Calculated properties

Ni adatom on free-standing graphene with a H-passivated six-atom pore (one ring missing), one H on each of the 6 rim atoms, where it lands, in a periodic sheet of 72 atoms | r2SCAN+rVV10 | work function (on the atom's side): 3.85 eV
clean Mo(110), C atom (in C4H12NSi; bonded to 3 H and Si; C-Si 1.90 Å) of reacted SiMe3(NMe2) (split into C4H12NSi (on Mo) and CH3 (on Mo)), coverage 0.89 per nm² | RPBE ΔSCF on r2SCAN+rVV10 geometries (remark: not checked against measurements; other products may be lower) | core-level C 1s binding-energy shift (relative to C bonded to 3 H and Si in gaseous SiMe3(NMe2), after adding the adsorbate-free surface's work function): -0.94 eV